r2SCAN+rVV10 predicts that the etch step (*Ge)2(*GeBr)GeBr + HF(g) → (*Ge)2GeBrF + *GeHBr (HF breaking the Ge-Ge dimer bond) on (100) germanium with a 2×1 dimer reconstruction and every dimer atom singly Br-terminated (1.28 nm² cell) has a Ge-F distance at the transition state (a bond that the reaction forms) of 2.00 Å, a Ge-H distance at the transition state (a bond that the reaction forms) of 1.84 Å, a scissile F–H bond length in the transition structure of 1.09 Å, a TS bond distance of the Ge–Ge bond cleaved in the reaction of 3.28 Å and a lower bound on the imaginary frequency of the transition state of 455 cm⁻¹.